{"formula": "ThAs2", "sg": "P4/nmm", "xc": "r²SCAN", "permittivity at 633 nm (ε1)": 3.3, "permittivity at 633 nm (ε2)": 6.7}
{"formula": "LiBaPu2N4", "sg": "Cmcm", "xc": "r²SCAN", "nearest neighbours (Li–N) [Å]": 1.98, "nearest neighbours (Pu–N) [Å]": 2.22, "nearest neighbours (Ba–N) [Å]": 2.81}
{"formula": "Zr3BrCl7", "sg": "P3m1, no. 156", "xc": "r2SCAN+rVV10", "electron mass (in the ab plane) [m_e]": 3.7}
{"formula": "MgPd4Au3", "sg": "I4/mmm, no. 139", "xc": "r²SCAN", "plasma frequency [eV]": 4.82, "rms Fermi velocity [×10⁵ m/s]": 6.32, "resistivity times mean free path [×10⁻¹⁶ Ω m²]": 15.3, "lowest plasma frequency [eV]": 4.58, "highest plasma frequency [eV]": 4.93, "resistivity times mean free path along best axis [×10⁻¹⁶ Ω m²]": 14.0}
{"formula": "Mg4Ag15Al", "sg": "P4/mmm, no. 123", "xc": "r²SCAN", "formation energy [eV/atom]": -0.10}
{"formula": "Sc2VCo3", "sg": "R-3m, no. 166", "xc": "r²SCAN", "nearest neighbours (V–Co) [Å]": 2.36, "nearest neighbours (Sc–Co) [Å]": 2.70}
{"formula": "LaRh2Sn2", "sg": "I4/mmm, no. 139", "xc": "r²SCAN", "mean interband ε2 from 800 to 2500 nm": 27}
{"formula": "MgPd3Au2", "sg": "Cmmm, no. 65", "xc": "r²SCAN", "states at Fermi level with spin-orbit coupling [per eV per atom]": 0.27}